r²SCAN gives Os₂B₃ (space group Imm2) a formation energy of 0.26 eV/atom.
LAK predicts that Mg7Be7Al3Si16P31 (space group P1) has a formation energy of -0.38 eV/atom.
r²SCAN predicts that CsIn₉As₈Te₂ (space group I4̄m2) has a formation energy of -0.49 eV/atom.
r²SCAN+rVV10 predicts that Mg₃Hg₄Si₃S₁₃ (space group P4̄3n) has a formation energy of -0.67 eV/atom.
r²SCAN predicts that BiCoTeO6 (space group P-31c) has a formation energy of -1.27 eV/atom.
r²SCAN predicts that VO₂ (vanadium(IV) oxide) (space group I4/m) has a formation energy of -2.56 eV/atom. In experiments on VO2 (monoclinic, P21/c), the formation enthalpy is -713.8 kJ/mol (298 K).
r²SCAN gives SrTa₄O₁₁ (space group P6₃22) (without spin polarization) a formation energy of -3.22 eV/atom.
r²SCAN predicts that NdAgOS (space group P4/nmm) has a formation energy of -2.13 eV/atom.
r²SCAN gives RbTlGaAlS₄ (space group C2/c) a formation energy of -1.16 eV/atom.
r²SCAN gives KScZr₂O₂N₂ (space group R3̄m) a formation energy of -2.39 eV/atom.
r²SCAN+D4 gives V₂W₃O₁₄ (space group R3̄m) a formation energy of -2.34 eV/atom.
r²SCAN+U+rVV10 gives NaNi₂AlO₆ (space group Pmm2) a formation energy of -1.59 eV/atom.
r²SCAN gives Ti₁₂SiN₁₆ (space group I4̄3m) a formation energy of -1.71 eV/atom.
r²SCAN gives IrSn₃ (space group Cmce) a formation energy of -0.17 eV/atom.
r²SCAN+rVV10 gives Ge₂₈Sb₃ (space group R3m) a formation energy of 0.05 eV/atom.
r²SCAN gives Ti₇B₄C₅ (space group R3̄m) a formation energy of -1.02 eV/atom.
r²SCAN-L gives NiAs-type platinum monobismuthide a formation energy of -0.27 eV/atom.
r²SCAN+rVV10 predicts that AlWO4 (space group C2/m) has a formation energy of -2.76 eV/atom.
r²SCANh gives Bi₃Ge₅PoO₁₅(BO₃) (space group P1) a formation energy of -1.65 eV/atom.
r²SCAN predicts that Fe₃Ga₂ (space group P4/mmm) has a formation energy of -0.10 eV/atom.
r²SCAN predicts that Mo3N4 (space group P63/m) has a formation energy of -0.41 eV/atom.
r²SCAN+rVV10 gives LiNiBi (space group P6₃/mmc) a formation energy of -0.17 eV/atom.
r²SCAN gives BiNb₂SbO₈ (space group P2₁) a formation energy of -2.31 eV/atom.
GGA-PBEsol gives Cs₂Zr₉Ru₁₂Al₅Bi₂ (space group P4̄m2) a formation energy of -0.58 eV/atom.